First-principles data

| formula | space group | system | functional | remark | result |
|---|---|---|---|---|---|
| amorphous mixed oxide of indium, gallium and zinc in the atomic proportions 1:2:1 | - | O atom (bonded to 3 Ga; 3.39 Å from the defect) at interstitial H (charge +1; as a hydroxyl; nearest metals Zn at 2.4 Å, Zn at 2.5 Å, Zn at 2.7 Å, Ga at 3.1 Å and Ga at 3.1 Å) | HSE06 on r2SCAN geometries | such values missed their lab check; a learned potential made the glass | ¹⁷O QCC (C_Q) 5.71 MHz |
| gaseous TaCl4(NHtBu)⁺ | - | doublet, cation of: (tert-butylamido)tetrachlorotantalum | ωB97X-D3(BJ) | the ion is at best metastable | Ta Hirshfeld charge 0.67 e; least positive Hirshfeld partial charge among the chlorine atoms -0.07 e; most positive Hirshfeld charge on a single Cl atom 0.01 e; Hirshfeld charge on the tert-butylamido ligand 0.45 e; net Hirshfeld spin population at the Ta site -0.01; lowest Hirshfeld atomic spin density among the Cl atoms 0.00 |
| reaction NH2OH + SiH(OSiH3)3 → Si(ONH2)(OSiH3)3 + H2 in aqueous solution | - | undissociated solutes at 1 mol L⁻¹ in pure water, no explicit solvent molecules | ωB97M-V/SMD//B3LYP-D4 | checked against only a few measurements | G(products) − G(reactants) at 25 °C -73.7 kJ/mol; electronic energy change of the reaction -79.7 kJ/mol |
| amorphous SiO2 with 4.1×10¹⁴ OH/cm² | - | reaction O-H* + ZrCp(NMe2)3 → O-Zr(C5H5)(NMe2)2* + HNMe2 (with further changes of bonds; ZrCp(NMe2)3 = (cyclopentadienyl)tris(dimethylamido)zirconium), 1.45 nm² slab cell, gas phase at 10 Pa | transition-state theory on rev-vdW-DF2//r2SCAN+rVV10 | this method missed its lab check on sticking probabilities; an upper limit; no saddle was found; one patch of a glass that a learned potential made; other bonds change too; the slab has a lower form | base-10 logarithm of the per-site net rate in s⁻¹ at 150 °C, assuming no competing reactions 4.2; base-10 logarithm of the per-site net rate in s⁻¹ at 250 °C, assuming no competing reactions 4.1; base-10 logarithm of the per-site net rate in s⁻¹ at 350 °C, assuming no competing reactions 4.1; base-10 logarithm of the per-site net rate in s⁻¹ at 450 °C, assuming no competing reactions 4.1 |
| SiHN(CH3)2* on W(110) | - | - | rev-vdW-DF2 | this method missed its lab check | E_f (vs. CH4(g), NH3(g), SiH4(g), H2(g)) -0.78 eV |
| CHCHC(O)CHC* → CCHC(O)CHC* + H* on Ru(0001) | - | - | harmonic transition-state theory on r2SCAN+rVV10//rev-vdW-DF2 | the same calculation in rev-vdW-DF2 missed its lab check on barriers | log10 of the forward rate coefficient in s⁻¹ at 200 °C 11.2; log10 of the forward rate coefficient in s⁻¹ at 300 °C 11.6; log10 of the forward rate coefficient in s⁻¹ at 400 °C 11.9; log10 of the backward rate constant in site⁻¹ s⁻¹ at 300 °C and unit coverages 8.1 |
| organosilicate glass (SiCOH) with CH3/Si = 2/3 (Si27C18O45H54 model) | - | one Cl2 molecule, deepest energy well in a single cell, centered 2.87 Å from the closest atom of the undisturbed matrix, with a closest contact of 2.72 Å between Cl and O | PBE0-D3(BJ) on r2SCAN+rVV10 geometries | not checked against measurements; the glass is a bond-switching model; for the intact gas, which may also react with the glass | ΔE_sol (free gas → dissolved state, negative if exothermic) -0.42 eV |
| aqueous [Ga(C2HO4)(H2O)5]²⁺ ion | - | octahedral, singlet, ligand bound by 1 carboxyl O, protonated at carboxyl O; ligand, in any protonation state: oxalate | ωB97M-V/SMD//B3LYP-D4 with no outer waters | - | Wiberg bond order between gallium and the coordinated carboxyl oxygen 0.46; lowest Ga–OH2 Wiberg bond index 0.39; maximum gallium–water bond order (Wiberg) 0.42 |
| pristine Cu2O(111) | - | ordered monolayer of the phosphonic acid C18H39O3P (R-PO(OH)2 → RPO3H* + H*, R = octadecyl, H* on a surface anion) | optB88-vdW on rev-vdW-DF2 geometries | not checked against measurements; a non-stoichiometric surface may be more stable; a small difference, which magnifies errors; at one density or more, not every molecule is bonded to the surface; at one density or more, protons moved, so the layer isn't quite the equation's product; at one density or more, includes a rearrangement of the surface | incremental reaction energy per added molecule (3.23 → 4.84 nm⁻², negative if exothermic) -3.9 eV |
| Yb-doped wurtzite GaN with Yb on 4.17% of cation sites | - | zero external stress, single Ga46Yb2N48 SQS cell, concerted ferroelectric switching via layered hexagonal geometry | r2SCAN+rVV10 | 4f levels left out | V‡ per cation site 22.54 Å3; ratio of lattice constants c/a at the transition state 1.411; theoretical energy gap (at the transition state) 1.84 eV |
| hexagonal niobium disilicide | - | (11-20)-oriented single crystal, current in the (11-20) plane at 90° to [0001], completely diffuse boundary scattering at the surfaces | r2SCAN + a Boltzmann size-effect model | not checked against measurements; its bulk resistivity comes from a calculation that missed its lab check | square-wire resistivity at 295 K and 5 nm linewidth 78.9 μΩ-cm; square-wire resistivity at 295 K and 10 nm linewidth 58.7 μΩ-cm; square-wire resistivity at 295 K and 20 nm linewidth 48.7 μΩ-cm |
| Si-O bond breaking by HF(aq) plus H3O⁺(aq) in SiO2 modeled as a Si(OSiH3)2(OH)-OH cluster | - | with 3 extra water molecules treated explicitly, 1 mol L⁻¹ preassembled etchant, via an associative pathway | DLPNO-CCSD(T)/CBS//B3LYP-D4 plus ωB97M-V/SMD solvation | this method missed its lab check; in ωB97M-V/SMD it lies below a neighboring minimum, so is no barrier from that side | Gibbs free energy of the second transition state (H transfer) relative to the separated reactants at 25 °C 48.4 kJ/mol; ΔG‡ for H transfer via TS3 measured from the separated reactants at 25 °C 39.5 kJ/mol; Gibbs free energy of the fourth transition state (H transfer) relative to the separated reactants at 25 °C 38.1 kJ/mol |
| beta-Ga2O3 | C2/m | vacancy on O's site, threefold (two tetrahedral Ga neighbors) O site, charge +2, no free-carrier scattering, 1e20 defects/cm³ | r2SCAN + T-matrix and Boltzmann transport | this method missed its lab check on dopants that give free carriers; the defect's scattering is probably a little low; a lower structure may have been missed; this charge state may not be the stable one | average inverse relaxation time for phonon-defect scattering at 1.5 THz 3.5 ns⁻¹; average inverse relaxation time for phonon-defect scattering at 2 THz 57 ns⁻¹; average inverse relaxation time for phonon-defect scattering at 3 THz 68 ns⁻¹; average inverse relaxation time for phonon-defect scattering at 4 THz 110 ns⁻¹; average inverse relaxation time for phonon-defect scattering at 6 THz 120 ns⁻¹ |
| reaction Rh(acac)(CO)2(g) + Al(CH3)3(g) → RhAl(s) + CH3CCC(CH3)O(g) + C2H2(g) + 3 CO(g) + 4 H2(g) | - | acac: acetylacetonate | RPBE//rev-vdW-DF2 | this method missed its lab check, putting depositions too far uphill | reaction energy from total electronic energies 5.94 eV; reaction Gibbs energy at 200 °C with all gaseous species at partial pressures of 1 bar 0.56 eV; reaction Gibbs energy at 300 °C with all gaseous species at partial pressures of 1 bar -0.37 eV; reaction Gibbs energy at 400 °C with all gaseous species at partial pressures of 1 bar -1.29 eV |
| cubic molybdenum | Im-3m | impurity-diffusion jump of one iron atom into a neighboring molybdenum vacancy, jump distance 2.73 Å, fractional displacement (0.5, 0.5, 0.5) | RPBE + a wind-force scattering model | the same calculation in r2SCAN missed its lab check; the calculated sign isn't robust; its sign is often wrong in transition metals | electromigration wind-force coefficient K, Z*_wind × ρ, with j parallel to the jump vector (negative = force in the direction of electron flow) -21 μΩ-cm |
| the gas-phase oxidative addition Ru(CO)3 + CH3CH2I → Ru(C2H5)I(CO)3 | - | - | ωB97M-V//ωB97X-D3(BJ) | this method missed its lab check on transition metals' reaction enthalpies | enthalpy change of the reaction at 298 K -220.7 kJ/mol; Gibbs free energy of reaction at 100 °C and 1 bar -152.2 kJ/mol; Gibbs free energy of reaction at 200 °C and 1 bar -132.8 kJ/mol; Gibbs free energy of reaction at 300 °C and 1 bar -113.5 kJ/mol; Gibbs free energy of reaction at 400 °C and 1 bar -94.1 kJ/mol |
| ion-pair process e⁻ + GeH2(SiH3) → [GeH2]⁻ + [SiH3]⁺ + e⁻ (gas phase) | - | - | r2SCAN-D4//ωB97X-D3(BJ) | not checked against measurements | thermodynamic threshold energy at 0 K 9.23 eV |
| amorphous InGaZnO4 of low density (4.75 g/cm³) | - | O atom (bonded to 2 In, 1 Ga and 1 Zn at 1.92 to 2.29 Å), defect-free, quenched sample 1 | r2SCAN meta-GGA | such values missed their lab check; a learned potential made the glass | ¹⁷O QCC (C_Q) -2.25 MHz; electric-field-gradient (EFG) asymmetry η 0.36 |
| surface step CuCl* + B* → Cu* + BCl* on the Cu(111) surface | - | - | harmonic transition-state theory on optB88-vdW//rev-vdW-DF2 | the same calculation in rev-vdW-DF2 missed its lab check on barriers; the saddle is only one stage's, and another may be higher; DFT didn't follow the whole path | log10 of the backward rate constant in site⁻¹ s⁻¹ at 300 °C and unit coverages 4.1 |
| hexagonal lanthanum(III) oxide | - | V_O-V_La pair, energetically preferred configuration in each charge state | HSE06 hybrid DFT | the supercell may bias an open shell's anisotropy; not checked against measurements | formation energy relative to the unstrained crystal at -1.5% hydrostatic volume strain, charge -2, Fermi energy at the valence band edge 80 meV; formation energy relative to the unstrained crystal at +1.5% hydrostatic volume strain, charge -2, Fermi energy at the valence band edge -109 meV; strain-induced shift in formation energy under -2% in-plane biaxial strain on (001), q = -2, E_F = E_VBM -8 meV; strain-induced shift in formation energy under +2% in-plane biaxial strain on (001), q = -2, E_F = E_VBM -399 meV; strain-induced shift in formation energy for the lowest-energy defect orientation, uniaxial stress along [100], -1% strain, q = -2, E_F = E_VBM -77 meV; strain-induced shift in formation energy for the lowest-energy defect orientation, uniaxial stress along [100], +1% strain, q = -2, E_F = E_VBM -61 meV |
| beta-trisilicon tetranitride | - | O_i-O_N pair, energetically preferred configuration in each charge state | DD-r2SCAN | its two charges lie on unlike sites or axes; not checked against measurements | ε(1-/3-) − E_v 6.30 eV; pressure coefficient of the energy separation from the VBM up to the (-1/-3) level 11 meV/GPa; pressure dependence of the (-1/-3) level depth below E_C, d(E_C − E_T)/dP 3 meV/GPa |
| amorphous GaZnO_x (Ga/Zn = 1/1) | - | O atom (neighbours Ga at 1.84 Å (which has 4 O), Ga at 1.86 Å (4 O), Ga at 1.94 Å (3 O); 3.18 Å from the defect) at an O vacancy (charge 0; the missing O was bonded to 2 Ga and 1 Zn; nearest metals Zn at 1.6 Å, Ga at 1.6 Å, Ga at 2.7 Å, Zn at 3.7 Å and Ga at 3.7 Å) | r2SCAN ΔSCF | not checked against measurements; a learned potential made the glass | O 1s binding energy relative to the average for oxygen in the defect-free film -0.10 eV |
| reaction [Cr(NH3)(H2O)5]³⁺ ⇌ [Cr(NH3)(OH)(H2O)4]²⁺ + H⁺ in aqueous solution | - | - | LC-ωPBE-D3(BJ)/SMD//B3LYP-D4 with no outer waters and a literature proton hydration energy | the same calculation in ωB97M-V/SMD missed its lab check; the method's mean absolute error on like measurements is 4.1 log units | pKa (25 °C) -1.6 |
| 0.25 ML O(fcc)/Ir(111)-(2×2) | - | S atom (bonded to H and C, and to Ir of the surface) of intact adsorbed EtSH, adsorbate coverage of 0.98 per nm² | r2SCAN ΔSCF on r2SCAN+rVV10 geometries | not checked against measurements | core-level S 2p3/2 binding-energy shift (relative to S bonded to H and C in gaseous EtSH, after adding the adsorbate-free surface's work function) 0.02 eV; initial-state part of the S 2p3/2 shift (relative to S bonded to H and C in gaseous EtSH, after adding the adsorbate-free surface's work function) 2.96 eV; final-state (screening) part of the S 2p3/2 shift (relative to S bonded to H and C in gaseous EtSH, after adding the adsorbate-free surface's work function) -2.94 eV |